Simulation summary

Task: estimate the DFT-PBEsol result for N solute at the Σ = 7 (111) twist boundary in face-centred cubic Cu (solute concentration per unit boundary area: 0.86 nm⁻²) (remark: the same calculation in r2SCAN missed its lab check).
Answer: energy change on moving the solute from its most stable bulk Cu site to the most stable segregation site (negative if bound) -0.67 eV